{"formula": "ordered Ga₀.₈₇₅Al₀.₁₂₅As", "sg": "F4̄3m, no. 216", "case": "Gaᵢ center, at the allowed chemical potentials that minimize its formation energy", "xc": "r²SCAN with HSE06 band edges", "formation energy with the Fermi level at midgap [eV]": 2.60}
{"formula": "pyrochlore Sc₂Si₂O₇", "sg": "Fd3̄m, no. 227", "case": "Scᵢ center, at the allowed chemical potentials that minimize its formation energy", "xc": "r²SCAN with HSE06 band edges", "remark": "further charges may be stable", "formation energy with the Fermi level at midgap [eV]": 4.41}
{"formula": "Bi2TeS2", "sg": "R3m", "case": "S on Te's site, in the growth that favours it most", "xc": "r²SCAN+rVV10 with HSE06 band edges", "formation energy with the Fermi level at midgap [eV]": 0.07}
{"formula": "BaLaAgSe₂S", "sg": "Cmcm, no. 63", "case": "Mg_La center, at the allowed chemical potentials that minimize its formation energy", "xc": "r²SCAN+rVV10 with HSE06 band edges", "remark": "further charges may be stable", "formation energy with the Fermi level at midgap [eV]": 0.65}